First-principles data

compound; functional; remark; log10 of an upper bound on the reaction probability per collision (100 °C, high-pressure limit); log10 of an upper bound on the reaction probability per collision (200 °C, high-pressure limit); log10 of an upper bound on the reaction probability per collision (300 °C, high-pressure limit); log10 of an upper bound on the reaction probability per collision (400 °C, high-pressure limit)
the gas-phase ligand exchange NbH3F2 + BH3 → NbH4F + BH2F; collision-limit rate theory on ωB97M-V//ωB97X-D3(BJ); "not checked against measurements; no saddle was found, and the real rate may be far lower; one step's saddle wasn't found in DFT; the pair may be trapped as a complex"; -10.0; -7.6; -6.1; -5.0
gas-phase ligand-exchange reaction WH2Br3 + BH3 → WH3Br2 + BH2Br; collision-limit rate theory on ωB97M-V//ωB97X-D3(BJ); "not checked against measurements; no saddle was found, and the real rate may be far lower; strong spin-orbit coupling is left out"; -2.9; -2.2; -1.7; -1.4